## amorphous Ga2O3, O atom (bonded to 3 Ga; to 4 Ga without the defect; 3.42 Å from the defect) at interstitial H (charge +1; as a hydroxyl; nearest metals Ga at 2.5 Å, Ga at 2.5 Å, Ga at 2.7 Å, Ga at 2.9 Å and Ga at 3.1 Å)
LAK on r2SCAN geometries results
remark: such values missed their lab check; a learned potential made the glass
NQCC C_Q for ¹⁷O: 5.22 MHz

## amorphous indium-zinc oxide (2:1 In:Zn), O atom (bonded to 4 In; 3.23 Å from the defect) at interstitial H (charge -1; as a hydroxyl; nearest metals Zn at 2.4 Å, In at 2.6 Å, In at 2.7 Å, Zn at 2.8 Å and In at 2.9 Å)
HSE06 on r2SCAN geometries results
remark: such values missed their lab check; a learned potential made the glass; it may ionize in a larger cell; metals trap two of the electrons, and in HSE06 such forms are almost never as stable as charge +1; includes a lasting rearrangement of the glass
NQCC C_Q for ¹⁷O: -2.76 MHz

## amorphous gallium-zinc oxide (1:2 Ga:Zn), O atom (bonded to 1 Ga and 3 Zn; 3.99 Å from the defect) (the lower in coupling of 2 such) at an O vacancy (charge +2; the missing O was bonded to 2 Ga and 1 Zn; nearest metals Zn at 2.8 Å, Ga at 2.9 Å, Ga at 3.0 Å, Zn at 3.0 Å and Ga at 3.3 Å)
HSE06 on r2SCAN geometries results
remark: such values missed their lab check; a learned potential made the glass; includes a lasting rearrangement of the glass
NQCC C_Q for ¹⁷O: 2.28 MHz

## amorphous gallium-zinc oxide (2:1 Ga:Zn), O atom (bonded to 3 Ga at 1.81 to 1.88 Å), no defects, quench #4
r2SCAN results
remark: such values missed their lab check; a learned potential made the glass
NQCC C_Q for ¹⁷O: 5.05 MHz
asymmetry parameter η of the electric field gradient tensor: 0.32

## amorphous indium-gallium oxide (1:5 In:Ga), O atom (bonded to 2 In and 1 Ga; 3.21 Å from the defect) at interstitial H (charge +1; as a hydroxyl; nearest metals Ga at 2.5 Å, In at 2.6 Å, Ga at 2.6 Å, In at 2.6 Å and Ga at 2.7 Å)
HSE06 on r2SCAN geometries results
remark: such values missed their lab check; a learned potential made the glass
NQCC C_Q for ¹⁷O: 5.87 MHz

## amorphous indium-gallium oxide (3:1 In:Ga), O atom (bonded to 4 In at 2.08 to 2.23 Å), no defects, quench #5
HSE06 on r2SCAN geometries results
remark: such values missed their lab check; a learned potential made the glass; the sign means little, as η is near 1
NQCC C_Q for ¹⁷O: -0.74 MHz

## a-InGaZnO (In:Ga:Zn = 1:4:1), O atom (bonded to 1 In, 2 Ga and 1 Zn at 1.84 to 2.27 Å), no defects, quench #5
HSE06 on r2SCAN geometries results
remark: such values missed their lab check; a learned potential made the glass
NQCC C_Q for ¹⁷O: -2.92 MHz

## amorphous indium-gallium oxide (1:2 In:Ga), O atom (bonded to 3 In and 1 Ga at 1.88 to 2.51 Å), no defects, quench #3
r2SCAN results
remark: such values missed their lab check; a learned potential made the glass; the sign means little, as η is near 1
NQCC C_Q for ¹⁷O: -1.91 MHz
asymmetry parameter η of the electric field gradient tensor: 0.96

## amorphous indium-zinc oxide (1:3 In:Zn), O atom (bonded to 2 In and 2 Zn; 3.42 Å from the defect) at an O vacancy with one H 3.5 Å away (charge -1; as H on metal; the missing O was bonded to 1 In and 3 Zn; the metals nearest to the vacant site are Zn at 1.5 Å, Zn at 2.0 Å, Zn at 2.1 Å, In at 2.1 Å and In at 3.5 Å)
LAK on r2SCAN geometries results
remark: such values missed their lab check; a learned potential made the glass; it may ionize in a larger cell; metals trap two of the electrons, and in HSE06 such forms are almost never as stable as charge +1
NQCC C_Q for ¹⁷O: 1.57 MHz

## a-InGaZnO (In:Ga:Zn = 5:1:3), O atom (bonded to 2 In and 2 Zn at 1.99 to 2.19 Å), no defects, quench #6
r2SCAN results
remark: such values missed their lab check; a learned potential made the glass
NQCC C_Q for ¹⁷O: 3.39 MHz
asymmetry parameter η of the electric field gradient tensor: 0.38

## amorphous In-Zn oxide (In:Zn = 1:2), O atom (bonded to 1 In and 3 Zn; 3.37 Å from the defect) at an O vacancy holding one H (charge +1; as H on metal; the missing O was bonded to 1 In and 3 Zn; nearest metals Zn at 1.9 Å, Zn at 2.0 Å, In at 2.3 Å, Zn at 2.6 Å and Zn at 3.4 Å)
LAK on r2SCAN geometries results
remark: such values missed their lab check; a learned potential made the glass
NQCC C_Q for ¹⁷O: -1.73 MHz

## a-InGaZnO (In:Ga:Zn = 2:1:3), O atom (bonded to 2 In and 1 Zn at 1.98 to 2.12 Å), no defects, quench #3
HSE06 on r2SCAN geometries results
remark: such values missed their lab check; a learned potential made the glass
NQCC C_Q for ¹⁷O: 5.11 MHz

## amorphous In-Ga-Zn oxide (In:Ga:Zn = 1:2:1), O atom (bonded to 1 In and 2 Ga; 3.20 Å from the defect) at an O vacancy (charge +2; the missing O was bonded to 1 In, 1 Ga and 1 Zn; nearest metals Zn at 2.5 Å, In at 2.8 Å, Ga at 2.9 Å, Ga at 3.2 Å and Zn at 3.3 Å)
r2SCAN results
remark: such values missed their lab check; a learned potential made the glass
NQCC C_Q for ¹⁷O: 6.32 MHz
asymmetry parameter η of the electric field gradient tensor: 0.26

## amorphous In₂O₃ (a-In₂O₃), O atom (bonded to 3 In; 2.70 Å from the defect) at interstitial H (charge -1; as H on metal; nearest metals In at 1.9 Å, In at 2.8 Å, In at 2.8 Å, In at 3.1 Å and In at 3.5 Å)
HSE06 on r2SCAN geometries results
remark: such values missed their lab check; a learned potential made the glass; usually not the lowest form at this charge
NQCC C_Q for ¹⁷O: 6.11 MHz

## amorphous gallium-zinc oxide (1:1 Ga:Zn), O atom (bonded to 1 Ga and 2 Zn; 3.60 Å from the defect) at an O vacancy holding two H (charge +2; as one H on metal and a hydroxyl; the missing O was bonded to 2 Ga and 1 Zn; nearest metals Zn at 1.7 Å, Ga at 1.8 Å, Ga at 3.0 Å, Ga at 3.1 Å and Ga at 3.6 Å)
r2SCAN results
remark: such values missed their lab check; a learned potential made the glass; includes a lasting rearrangement of the glass
NQCC C_Q for ¹⁷O: 4.62 MHz
asymmetry parameter η of the electric field gradient tensor: 0.03

## amorphous gallium-zinc oxide (1:5 Ga:Zn), O atom (bonded to 2 Ga and 2 Zn; to 2 Ga and 1 Zn without the defect; 2.33 Å from the defect) at an O vacancy holding two H (charge +2; as one H on metal and a hydroxyl; the missing O was bonded to 1 Ga and 3 Zn; nearest metals Ga at 1.8 Å, Zn at 1.9 Å, Zn at 2.5 Å, Ga at 3.2 Å and Zn at 3.2 Å)
HSE06 on r2SCAN geometries results
remark: such values missed their lab check; a learned potential made the glass
NQCC C_Q for ¹⁷O: -3.96 MHz

## a-InGaZnO (In:Ga:Zn = 3:1:1), O atom (bonded to 1 In and 3 Zn; 3.60 Å from the defect) at an O vacancy with one H 4.0 Å away (charge -1; as H on metal; the missing O was bonded to 2 In and 2 Zn; the metals nearest to the vacant site are Ga at 1.6 Å, In at 1.6 Å, Zn at 2.1 Å, Ga at 3.2 Å and Zn at 3.4 Å)
LAK on r2SCAN geometries results
remark: such values missed their lab check; a learned potential made the glass; it may ionize in a larger cell; metals trap two of the electrons, and in HSE06 such forms are almost never as stable as charge +1; the sign means little, as η is near 1
NQCC C_Q for ¹⁷O: 0.93 MHz

## a-InGaZnO (In:Ga:Zn = 2:3:1), O atom (bonded to 1 In, 1 Ga and 1 Zn; 2.99 Å from the defect) at an O vacancy (charge 0; the missing O was bonded to 1 In, 1 Ga and 1 Zn; nearest metals In at 1.8 Å, Ga at 2.0 Å, Zn at 2.2 Å, In at 3.3 Å and In at 3.5 Å)
HSE06 on r2SCAN geometries results
remark: such values missed their lab check; a learned potential made the glass; includes a lasting rearrangement of the glass
NQCC C_Q for ¹⁷O: 4.34 MHz

## a-InGaZnO (In:Ga:Zn = 10:1:1), O atom (bonded to 4 In at 2.10 to 2.44 Å), no defects, quench #7
HSE06 on r2SCAN geometries results
remark: such values missed their lab check; a learned potential made the glass
NQCC C_Q for ¹⁷O: -1.94 MHz

## a-InGaZnO (In:Ga:Zn = 3:2:1), O atom (bonded to 1 In and 2 Ga; 1.73 Å from the defect) at an O vacancy holding one H (charge +1; as H on metal; the missing O was bonded to 1 In and 2 Ga; nearest metals Ga at 1.7 Å, Ga at 2.1 Å, In at 2.5 Å, Ga at 3.0 Å and Zn at 3.6 Å)
LAK on r2SCAN geometries results
remark: such values missed their lab check; a learned potential made the glass
NQCC C_Q for ¹⁷O: 6.44 MHz

## a-InGaZnO₄ (cooling rate 3 K/ps), O atom (bonded to 1 In, 1 Ga and 1 Zn; 3.37 Å from the defect) at an O vacancy (charge +2; the missing O was bonded to 2 In and 1 Ga; nearest metals In at 2.0 Å, Ga at 2.1 Å, Ga at 2.5 Å, In at 2.7 Å and Ga at 3.3 Å)
r2SCAN results
remark: such values missed their lab check; a learned potential made the glass
NQCC C_Q for ¹⁷O: 4.32 MHz
asymmetry parameter η of the electric field gradient tensor: 0.59

## a-InGaZnO (In:Ga:Zn = 1:3:2), O atom (bonded to 1 In and 2 Ga at 1.79 to 2.22 Å), no defects, quench #8
r2SCAN results
remark: such values missed their lab check; a learned potential made the glass
NQCC C_Q for ¹⁷O: 5.37 MHz
asymmetry parameter η of the electric field gradient tensor: 0.64

## a-InGaZnO (In:Ga:Zn = 4:1:1), O atom (bonded to 2 In and 1 Ga at 1.85 to 2.16 Å), no defects, quench #6
HSE06 on r2SCAN geometries results
remark: such values missed their lab check; a learned potential made the glass
NQCC C_Q for ¹⁷O: 5.20 MHz

## amorphous gallium-zinc oxide (5:1 Ga:Zn), O atom (bonded to 3 Ga and 1 Zn at 1.88 to 2.07 Å), no defects, quench #5
HSE06 on r2SCAN geometries results
remark: such values missed their lab check; a learned potential made the glass
NQCC C_Q for ¹⁷O: 2.39 MHz

## amorphous In-Ga oxide (In:Ga = 1:1), O atom (bonded to 1 In and 2 Ga; 2.55 Å from the defect) at an O vacancy with one H 3.2 Å away (charge -1; as H on metal; the missing O was bonded to 3 In and 1 Ga; the metals nearest to the vacant site are Ga at 1.7 Å, In at 1.8 Å, In at 2.5 Å, Ga at 3.6 Å and Ga at 3.7 Å)
r2SCAN results
remark: such values missed their lab check; a learned potential made the glass; metals trap two of the electrons, and in HSE06 such forms are almost never as stable as charge +1
NQCC C_Q for ¹⁷O: 4.52 MHz
asymmetry parameter η of the electric field gradient tensor: 0.84

## amorphous indium-zinc oxide (1:5 In:Zn), O atom (bonded to 4 Zn; 3.65 Å from the defect) at interstitial H (charge +1; as a hydroxyl; nearest metals Zn at 2.3 Å, Zn at 2.4 Å, Zn at 2.6 Å, Zn at 2.7 Å and Zn at 2.8 Å)
HSE06 on r2SCAN geometries results
remark: such values missed their lab check; a learned potential made the glass; includes a lasting rearrangement of the glass; the sign means little, as η is near 1
NQCC C_Q for ¹⁷O: -0.87 MHz

## a-InGaZnO (In:Ga:Zn = 1:1:2), O atom (bonded to 1 In and 2 Ga; 3.76 Å from the defect) at interstitial H (charge -1; as H on metal; nearest metals Zn at 1.7 Å, Ga at 1.7 Å, Zn at 2.6 Å, Ga at 3.2 Å and In at 3.3 Å)
HSE06 on r2SCAN geometries results
remark: such values missed their lab check; a learned potential made the glass; usually not the lowest form at this charge; includes a lasting rearrangement of the glass
NQCC C_Q for ¹⁷O: 5.63 MHz

## a-InGaZnO (In:Ga:Zn = 5:1:6), O atom (bonded to 2 In and 2 Zn at 2.02 to 2.23 Å), no defects, quench #7
HSE06 on r2SCAN geometries results
remark: such values missed their lab check; a learned potential made the glass
NQCC C_Q for ¹⁷O: 3.73 MHz

## amorphous In-Zn oxide (In:Zn = 5:1), O atom (bonded to 3 In and 1 Zn; 3.11 Å from the defect) at an O vacancy with one H 2.8 Å away (charge -1; as H on metal; the missing O was bonded to 3 In; the metals nearest to the vacant site are In at 1.5 Å, In at 1.9 Å, In at 2.3 Å, In at 2.8 Å and In at 3.4 Å)
HSE06 on r2SCAN geometries results
remark: such values missed their lab check; a learned potential made the glass; metals trap two of the electrons, and in HSE06 such forms are almost never as stable as charge +1
NQCC C_Q for ¹⁷O: 5.33 MHz

## amorphous indium-gallium oxide (2:1 In:Ga), O atom (bonded to 2 In and 1 Ga at 2.01 to 2.11 Å), no defects, quench #3
HSE06 on r2SCAN geometries results
remark: such values missed their lab check; a learned potential made the glass
NQCC C_Q for ¹⁷O: 3.69 MHz

## a-InGaZnO (In:Ga:Zn = 2:1:2), O atom (bonded to 2 In and 2 Zn; 2.75 Å from the defect) at an O vacancy (charge +2; the missing O was bonded to 2 In, 1 Ga and 1 Zn; nearest metals Ga at 1.6 Å, Zn at 1.9 Å, In at 2.5 Å, In at 2.7 Å and In at 3.3 Å)
r2SCAN results
remark: such values missed their lab check; a learned potential made the glass; includes a lasting rearrangement of the glass
NQCC C_Q for ¹⁷O: -2.60 MHz
asymmetry parameter η of the electric field gradient tensor: 0.74

## amorphous In-Ga-Zn oxide (In:Ga:Zn = 2:1:1), O atom (bonded to 2 In and 1 Ga; 2.53 Å from the defect) at an O vacancy holding one H (charge +1; as H on metal; the missing O was bonded to 1 In, 2 Ga and 1 Zn; nearest metals Ga at 1.8 Å, Zn at 1.8 Å, In at 2.2 Å, Ga at 2.9 Å and In at 3.7 Å)
r2SCAN results
remark: such values missed their lab check; a learned potential made the glass; the sign means little, as η is near 1
NQCC C_Q for ¹⁷O: -4.61 MHz
asymmetry parameter η of the electric field gradient tensor: 0.97